Within HSE06, a (100)-oriented ordered Ga$_{0.6}$Al$_{0.4}$P surface [C2, no. 5] (4.3 Å thick film) is found to have an ionization energy of 5.33 eV.